{"formula": "orthorhombic Cs2Au2HfSe4", "sg": "C222, orthorhombic", "case": "lattice fixed to that of Cs2Ag2HfSe4", "xc": "LMBJ", "average electron effective mass [m_e]": 0.34}
{"formula": "hexagonal tungsten(VI) oxide", "sg": "P6/mmm, hexagonal", "case": "under biaxial strain of +1% in the (11-20) plane", "xc": "MS-PBEl", "average electron effective mass [m_e]": 0.26, "measured": "unstrained WO3 (P21/c): electron mass 0.9 m_e (298 K, approximate value)"}
{"formula": "trigonal TeAsBr", "sg": "P3m1, trigonal", "xc": "HSE06+D3", "remark": "doubtful: two programs disagree under rev-vdW-DF2", "average electron effective mass [m_e]": 0.22}
{"formula": "rhombohedral B5PAs3Sb", "sg": "R3m, rhombohedral", "case": "under biaxial strain of +0.5% in the (0001) plane", "xc": "DFT (PBEsol)", "average electron effective mass [m_e]": 0.32}
{"formula": "tetragonal copper aluminum ditelluride", "sg": "I-42d, tetragonal", "case": "uniaxial strain ε = -2.25% along [001]", "xc": "PBEsol+D3", "average electron effective mass [m_e]": 0.10}
{"formula": "tetragonal BeCdGe2P4", "sg": "I-4, tetragonal", "xc": "DFT (r2SCAN)", "average electron effective mass [m_e]": 0.27}
{"formula": "monoclinic C6N6O3", "sg": "P21, monoclinic", "case": "external pressure of 2 GPa", "xc": "rVV10", "average electron effective mass [m_e]": 2.12}
{"formula": "rhombohedral Mo2SSeTe2", "sg": "R3m, rhombohedral", "xc": "DFT (r2SCAN)", "average electron effective mass [m_e]": 0.86}
{"formula": "rhombohedral cesium hexafluoroosmate(V)", "sg": "R-3m, rhombohedral", "case": "+1% axial strain along [1-100] at fixed cross-section", "xc": "OFR2", "remark": "doubtful", "average electron effective mass [m_e]": 5.90}
{"formula": "monoclinic Ca2HgO2I2", "sg": "C2/m, monoclinic", "case": "lattice fixed to that of Ca2HgO2Br2", "xc": "DFT (PBEsol)", "average electron effective mass [m_e]": 0.43}
{"formula": "orthorhombic CFN", "sg": "Imm2, orthorhombic", "xc": "HSE06+D3", "average electron effective mass [m_e]": 0.77}
{"formula": "triclinic C16H12N8Se2", "sg": "P-1, triclinic", "case": "external pressure of 4.5 GPa", "xc": "mBJ", "remark": "doubtful", "average electron effective mass [m_e]": 3.54}
{"formula": "triclinic C10H4N2S2", "sg": "P-1, triclinic", "xc": "DFT (LDA)", "average electron effective mass [m_e]": 2.24}
{"formula": "trigonal Ce2TiO6", "sg": "P-3m1, trigonal", "xc": "optB86b-vdW", "remark": "doubtful", "average electron effective mass [m_e]": 4.04}
{"formula": "monoclinic Cu2ZnGa2S5", "sg": "Cm, monoclinic", "case": "under biaxial strain of -1.2% in the (010) plane", "xc": "DFT (PBEsol)", "average electron effective mass [m_e]": 0.14}
{"formula": "orthorhombic Ba3CaO4", "sg": "Cmmm, orthorhombic", "xc": "DFT (r2SCAN)", "average electron effective mass [m_e]": 0.53}
{"formula": "tetragonal MgCu2SnS4", "sg": "P-42m, tetragonal", "xc": "hybrid DFT (HSE06)", "remark": "doubtful", "average electron effective mass [m_e]": 0.29}
{"formula": "monoclinic WMoSSe3", "sg": "Pm, monoclinic", "case": "uniaxial strain ε = +1.6% along [010]", "xc": "GFN1-xTB (tight binding)", "remark": "doubtful: it relaxed to a cell whose proportions differ from the given one's by over 8%", "average electron effective mass [m_e]": 0.92}
{"formula": "C2H8N2", "sg": "P21/c", "xc": "r²SCAN+D4", "average electron effective mass [m_e]": 0.62}
{"formula": "monoclinic AlIn3S4", "sg": "Cc, monoclinic", "xc": "DFT (PBEsol)", "average electron effective mass [m_e]": 0.32}
{"formula": "rhombohedral CsKInBi", "sg": "R3m, rhombohedral", "case": "external pressure of 1.5 GPa", "xc": "DFT (PBEsol)", "average electron effective mass [m_e]": 0.40}
{"formula": "cubic SrCaY4O8", "sg": "F-43m, cubic", "xc": "MS1", "average electron effective mass [m_e]": 0.46}
{"formula": "monoclinic C5H5FIN", "sg": "P21/m, monoclinic", "xc": "r²SCAN+D3(BJ)", "average electron effective mass [m_e]": 2.27}
{"formula": "orthorhombic copper metasilicate", "sg": "Pmma, orthorhombic", "case": "biaxially strained by -2.4% in the (001) plane, cell otherwise fixed", "xc": "r²SCAN+D3(BJ)", "remark": "not the ground state; doubtful", "average electron effective mass [m_e]": 2.10}
{"formula": "monoclinic C2N2O6S2", "sg": "C2/c, monoclinic", "case": "external pressure of 6 GPa", "xc": "r²SCAN+D3(BJ)", "average electron effective mass [m_e]": 2.74}
{"formula": "wurtzite AlAs", "sg": "P63mc", "case": "+2% uniaxial strain along [0001]", "xc": "PBEsol+D3", "average electron effective mass [m_e]": 0.28, "measured": "unstrained AlAs (F-43m): electron mass 0.71 m_e (density-of-states, X minimum)"}
{"formula": "trigonal Hf2SnS4Se2", "sg": "P3m1, trigonal", "case": "external pressure of 0.5 GPa", "xc": "OFR2", "average electron effective mass [m_e]": 0.49}
{"formula": "trigonal Ba3CaHf2S8", "sg": "P-3m1, trigonal", "xc": "DFT (PBEsol)", "average electron effective mass [m_e]": 0.41}
{"formula": "monoclinic Li2PbSnS2Se2", "sg": "P2, monoclinic", "case": "P2 configuration, 44% heteroatomic pairs", "xc": "HLE16", "average electron effective mass [m_e]": 0.86}
{"formula": "rhombohedral MgCd4Se2Te3", "sg": "R3m, rhombohedral", "xc": "DFT (PBEsol)", "average electron effective mass [m_e]": 0.07}
{"formula": "orthorhombic copper zinc germanium sulfide", "sg": "Aem2, orthorhombic", "xc": "DFT (PBEsol)", "average electron effective mass [m_e]": 0.12}
{"formula": "GaAlN2", "sg": "Cm", "case": "+1.5% biaxial strain in the (100) plane", "xc": "DFT (LDA)", "average electron effective mass [m_e]": 0.24}